We ran revPBE on SiZrO4 (P21/c) (at 3 GPa) (remark: doubtful: it includes the strain energy of another functional's geometry) and found that its enthalpy relative to the P-4m2 structure is -338.9 meV/atom.